| crystal | system | method | remark | QTAIM charge of the reacting Co atom at the transition state [e] | QTAIM charge of the reacting C atom at the transition state [e] | QTAIM charge of the reacting H atom at the transition state [e] |
|---|---|---|---|---|---|---|
| clean Co(0001) | reaction CoCp2 → C10H9Co* + H* (by C-H scission; CoCp2 = bis(cyclopentadienyl)cobalt) at a full inhibitor layer of aniline (bound by aniline → C6H6N* + ½ H2; 2.0 per nm²), less one molecule per cell,, supercell area of 1.47 nm² | r2SCAN+rVV10 | an unconfirmed saddle | 0.03 | -0.20 | -0.05 |